Simulation summary

scalar-relativistic PBE0 gives the isolated neutral Tc–Pd diatomic system (lowest-energy state found, with respect to the isolated atoms) (remark: not checked against measurements) a potential energy of interaction with the atoms 0.7 Å apart of 949.8 eV, a potential energy of interaction with the atoms 0.8 Å apart of 549.1 eV, a potential energy of interaction with the atoms 0.9 Å apart of 322.4 eV, a potential energy of interaction with the atoms 1 Å apart of 194.1 eV, a potential energy of interaction with the atoms 1.1 Å apart of 118.5 eV and a potential energy of interaction with the atoms 1.2 Å apart of 72.62 eV.
r2SCAN-D4//ωB97X-D3(BJ) gives the gas-phase reaction MoCl5 + Si(NH2)4 → Mo(NH2)Cl4 + SiCl(NH2)3 (second reactant: a molecular model of an amino group; surface modeled: silicon nitride) (remark: not checked against measurements; a lower saddle may exist) an enthalpy of the doublet transition state relative to the separated reactants at 298 K of 1.0 kJ/mol.
a collision-limit estimate on PBE0-D3(BJ) gives the gas-phase reaction AlH2(NHtBu) → AlH2 + NHtBu (remark: not checked against measurements) an upper limit of log10 k∞ (k∞ in s⁻¹) at 200 °C of -25.8, an upper limit of log10 k∞ (k∞ in s⁻¹) at 300 °C of -18.0 and an upper limit of log10 k∞ (k∞ in s⁻¹) at 400 °C of -12.5.
LDA gives h-BN-like GaN with 33.3% Y substitution on the cation sublattice, layers constrained to be planar (pinned to the wurtzite polymorph's (0001) surface mesh, biaxial in-plane strain of -2%, cation disorder from a single Ga32Y16N48 SQS) (remark: not checked against measurements) a lattice parameter a of 3.300 Å and a lattice constant c of 5.535 Å.
HISS predicts that interstitial O near the a-Al2O3/a-InGaZnO4 interface (on the a-InGaZnO4 side, 1.5 Å from interface 1, bonds: 1 O at charge +2, 1 Al and 1 Ga at charge -2) (remark: one site in one model; one charge is only metastable; the glass itself may hold the carrier; includes a wider rearrangement of the stack; the defect moves or rebonds away from this site; not converged with the cell's size; its depth differs with its charge; the same calculation in HSE06 missed its lab check) has a (-1/-2) charge transition level above the a-InGaZnO4 VBM of -0.09 eV.
transition-state theory on optB88-vdW//r2SCAN+rVV10 predicts that (dimethylamino)trimethylsilane adsorbed on bare tetragonal W2N(001), of the β-Mo2N type (surface cell area 1.46 nm², p = 10 Pa) (remark: not checked against measurements; its electronic state is in doubt; the slab has a lower form) has a log10 of the equilibrium site occupancy (fraction of sites) by the intact molecule at 250 °C, neglecting reactions of -1.9.
HSE06 on r2SCAN+rVV10 geometries gives a 4-layer stack of MoSe2 in AbA BcB AbA BcB stacking (sites lettered from the bottom, anions in capitals) (remark: not checked against measurements) a share of the CBM partial charge density in layer 1 from the bottom of 15 %, a share of the CBM partial charge density in layer 2 from the bottom of 31 %, a share of the CBM partial charge density in layer 3 from the bottom of 40 % and a share of the CBM partial charge density in layer 4 from the bottom of 14 %.
r2SCAN + Landauer transport predicts that interstitial B at the Σ7 (321)[-111] symmetric tilt grain boundary in CsCl-type NiAl (3.26 at/nm² of solute) (remark: this method missed its lab check on pure metals' clean boundaries; may not be converged) has a ΔRA relative to the clean boundary of -0.072 fΩ m², a specific resistance (resistance × area) of 0.667 fΩ m², an average probability of electron reflection of 41.2 % and a Landauer–Büttiker conductance per unit area of 0.6166 ×10¹⁵ S/m².
RPBE on rescaled rev-vdW-DF2 geometries predicts that a single Mn dopant replacing a host atom 2.1 Å under the Mo(110) surface (remark: the same calculation in rev-vdW-DF2 missed its lab check on pure metals) has an E_sub (vs. free Mn atom and solid Mo) of -2.84 eV and a segregation energy E_seg with respect to the same type of site at a depth of 4.4 Å (negative if this site is favoured) of -0.04 eV.
r2SCAN+rVV10 predicts that initially bare bixbyite In2O3(111), after replacing 5.1 O per nm² by 2 F each (1.78 nm² cell) (remark: a rebuilt layer, which a real surface needn't reach) has a valence band edge of the top half of the slab, referenced to the vacuum level of -7.70 eV and a CBM of the slab's upper half vs. vacuum of -5.68 eV.
HSE06 (relaxed in HSE06) gives hydrogen interstitial in low-density a-InGaZnO4 with a density of 4.75 g cm⁻³ (EF at the CBM, referenced to ½H2) (remark: a learned potential made the glass; not checked against measurements) a spread (σ) between samples of the formation energy at the lowest-energy site, charge state +1 of 0.19 eV and a standard deviation across samples of the formation energy at the most stable site in charge state -1 (hydride only for charge -1) of 0.15 eV.
scalar-relativistic r2SCAN predicts that the isolated neutral Ne–Fe diatomic system (in the lowest electronic state located) has an energy gap between the two lowest electronic configurations found at 1.1 Å of 0.30 eV, an energy gap between the two lowest electronic configurations found at 1.2 Å of 0.04 eV, an energy gap between the two lowest electronic configurations found at 1.3 Å of 0.13 eV, an energy gap between the two lowest electronic configurations found at 1.4 Å of 0.44 eV, an energy gap between the two lowest electronic configurations found at 1.5 Å of 0.55 eV and an energy gap between the two lowest electronic configurations found at 1.6 Å of 0.42 eV.
B2GP-PLYP-D3(BJ)//ωB97X-D3(BJ) predicts that the gas-phase dissociative ionization e⁻ + SiCl3(O2CH) → SiCl2(O2CH) + Cl⁺ + 2 e⁻ (remark: not checked against measurements) has a reaction threshold energy from thermochemistry at 0 K of 17.58 eV.
HSE06 at r2SCAN's lattice predicts that the C_Si–Mg_Si pair in β-Si3N4 (charge -2, C1 symmetry, local vibrational mode: the 3rd highest of 3 found about its light atoms, mostly of atoms other than the defect's C, in a phonon gap) (remark: its lab check passed, but had no case like this; further local modes may be missing) has a mode frequency (harmonic) of 781 cm^-1.
CCSD(T)//ωB97X-D3(BJ) gives the gas-phase dissociative electron attachment e⁻ + SnHEt2 → SnHEt⁻ + C2H5 (remark: not checked against measurements) a reaction threshold energy from thermochemistry at 0 K of 0.55 eV.
r2SCAN+rVV10 predicts that a single copper atom on the (111) face of aluminum (remark: this method missed its lab check on metal adatoms) has an adatom adsorption energy, E_ads = E(slab+atom) − E(slab) − E(atom) of -3.078 eV.
LAK on r2SCAN+rVV10 geometries predicts that phosphorus-doped 2H-WSe2 (P63/mmc) at a doping concentration of 2.0×10²¹ cm⁻³ (6.25% of Se sites) (layered bulk, periodic dopants (q = 0), undoped r2SCAN+rVV10 cell, w/o SOC) (remark: not checked against measurements) has a doping-induced shift of the lowest VBM-derived level of -0.669 eV, a weight of the lowest split VBM level in the spectral function of 19 %, a doping-induced shift of the second-lowest sublevel of the split valence band edge of 0.353 eV and a spectral weight of the second-lowest VBM-derived level of 78 %.
rev-vdW-DF2 with HSE06 band edges gives Ir on Al's site in wurtzite AlN [P63mc] (with the pure elements as reservoirs) (remark: not checked against measurements) a defect formation enthalpy with the Fermi energy at midgap of 7.77 eV and a ground-state defect charge for EF − EV = Eg/2 of 0.00 e.
r2SCAN gives tantalum at the coincidence-lattice interface between the (111) face of Cu and the (0001) face of Ru (one impurity atom per 0.72 nm², near-coincidence match of 13:12 surface cells, in-plane rotation 16.1°, misfit accommodated by straining the ruthenium -2.7% and -2.7%) (remark: this method missed its lab check; an idealized interface, with no sites tried inside the Ru; the conductor would break within itself first) a Rice-Wang ΔW_sep per solute, solute retained on the cleaved Cu surface (< 0 embrittling) of 1.00 eV and a change in work of separation per unit area (solute on the Cu fracture surface) of 0.22 J m⁻².
r2SCAN+rVV10 predicts that MoF6 adsorbed on a full inhibitor layer of acetic acid (bound by AcOH → C2H3O2* + ½ H2; 5.6 per nm²) on pristine (100) surface of TiN (A = 1.78 nm² per cell) (remark: the adsorbed precursor is ionized, so this holds only at about one per cell) has a shortest fluorine–hydrogen distance, from the molecule to an inhibitor of 2.29 Å, a height of the precursor Mo atom above the topmost heavy atom of the undisturbed layer of 2.4 Å and a net Bader charge of the adsorbed molecule of -0.88 e.
ωB97X-D3(BJ) gives gaseous CF3COOH (name: trifluoroacetic acid) a lowest Hirshfeld partial charge on any F atom of -0.07 e, a maximum F partial atomic charge (Hirshfeld) of -0.06 e, a lowest Hirshfeld partial charge on any C atom of 0.18 e, a maximum C partial atomic charge (Hirshfeld) of 0.21 e, a Hirshfeld partial charge on the OH unit of 0.06 e and a partial charge (Hirshfeld) of the O not bound to any H of -0.25 e.
rev-vdW-DF2 gives the reaction Ru(Me-amd)2(CO)2* → Ru(Me-amd)(CO)2* + Me-amd* on Ru(0001) precovered with 5.0 H per nm² (1.59 nm² cell, Me-amd: N,N'-dimethylacetamidinate) (remark: this method missed its lab check on clean surfaces' barriers; the search may have missed a lower arrangement of the layer; DFT didn't follow the whole path; the clean surface's value is doubtful) a transition-state energy relative to that on the clean surface, both referenced to the gas phase of 0.06 eV.
r2SCAN with semicore states predicts that a Ga atom (bonded to 4 O at 1.81 to 1.87 Å) in amorphous indium gallium zinc oxide with an atomic ratio of In:Ga:Zn = 10:1:1 (quenched sample no. 4, free of defects) (remark: such values missed their lab check; a learned potential made the glass) has a ⁷¹Ga quadrupolar coupling constant C_Q of 9.3 MHz.
PBE0-D3(BJ)//ωB97X-D3(BJ) gives the gas-phase dissociative ionization e⁻ + SnMe2(OH)2 → SnMe2(OH)⁺ + OH + 2 e⁻ (remark: not checked against measurements) a reaction threshold energy from thermochemistry at 0 K of 10.51 eV.
r2SCAN+rVV10 predicts that W on Mo's site in 2H-MoS2 [P63/mmc] has a tungsten Bader net charge at a total defect charge of 0 of 1.49 e.
optB88-vdW//PBE0-D3(BJ) predicts that the gas-phase reaction Al(EtCp)I2 → Al(cyclo[C(CH2)CHCHCHCH])I2 + CH3 (remark: not checked against measurements) has a reaction enthalpy ΔrH at T = 298 K of 296.2 kJ/mol.
PBEsol predicts that antipolar o-HfO2 (Pbca) with Te substituted at 6.25% of the cation sites (0 GPa, Hf30Te2O64 quasirandom supercell, single configuration) (remark: not checked against measurements) has a minimum pseudocubic lattice parameter of 5.009 Å, a middle pseudocubic lattice parameter of 5.067 Å and a largest of the three pseudocubic cell lengths of 5.233 Å.
CCSD(T)//ωB97X-D3(BJ) gives gaseous Al(tBu)2 (name: bis(tert-butyl)aluminium) an adiabatic IP of 5.90 eV.
harmonic transition-state theory on RPBE//rev-vdW-DF2 predicts that the reaction acac* + NH3* → Hacac* + NH2* on Cu(111) (Hacac: acetylacetone (enol), acac: acetylacetonate) has a log10 of the reverse rate coefficient in s⁻¹ per surface site at 300 °C, for unit coverages of the reacting species of 9.3.
r2SCAN predicts that an O vacancy near the SiO2/Si(001) interface (model 3) (2.7 Å into a-SiO2 from interface 1, 2 Si neighbors (EF = E_VBM of Si, μ set by O2 molecules)) (remark: one site in one model; not converged with the cell's size; not checked against measurements) has an E_form(q = +2) of 9.15 eV.
HSE06 gives a vacancy of Ge in zinc-blende SiGe [F-43m] (an ordered alloy, in its lowest form at each charge) (remark: the same atoms are lower as another defect; the spin is unsure; not checked against measurements) a V_rel (q = 0) of -25.6 Å³, a (dE_f/dε_∥)_min over orientations, (001) biaxial strain, tension positive, q = 0 of 62 meV/%, a (dE_f/dε_∥)_max over orientations, (001) biaxial strain, tension positive, q = 0 of 403 meV/%, a strain sensitivity of the defect formation energy under [110] uniaxial tensile stress, signed minimum over orientations (q = 0) of 30 meV/% and a maximum ∂E_form/∂ε over orientations, uniaxial tension along [110] with lateral relaxation, charge state 0 of 194 meV/%.
r2SCAN predicts that O migration by the interstitial mechanism in Ag [Fm-3m] (at the highest saddle for diffusion in three dimensions, O next to 4 Ag) has a net Bader charge of oxygen of -0.99 e and a QTAIM atomic basin volume of O of 10.5 Å³.